First-principles data

When Fm-3m Ar(100) on Fm-3m BaTe(100) is calculated with r2SCAN+rVV10, the interface separation energy is 0.104 J/m², the shortest interatomic distance across the interface is 3.58 angstrom and the interface dipole potential is -0.145 eV.
When GaAs0.5625Sb0.4375/In0.125Al0.625Ga0.25As on GaAs(001) is calculated with HSE06 + spin-orbit coupling, the conduction band offset of In0.125Al0.625Ga0.25As with respect to GaAs0.5625Sb0.4375 is 0.0955 eV, the valence band offset of GaAs0.5625Sb0.4375 with respect to In0.125Al0.625Ga0.25As is 0.891 eV, the calculated energy gap of GaAs0.5625Sb0.4375 is 0.866 eV and the calculated energy gap of In0.125Al0.625Ga0.25As is 1.85 eV.
We ran r2SCAN+rVV10 with HSE06 band edges on a HgIn(01-12) [R-3m] contact to Na3AgO2(110) [Ibam] (remark: this method failed a lab check: a barrier's change between two metals on one substrate) and found that its Φ_Bn is 1.22 eV and its Φ_Bp is 1.07 eV.
When TiW(111) [Fd-3m] [bcc (111)] deposited on hexaindium heptasulfide (001) [P21/m] is calculated with r2SCAN+rVV10, the shortest interatomic distance across the interface is 2.35 angstrom and the interface dipole potential is -1.35 eV.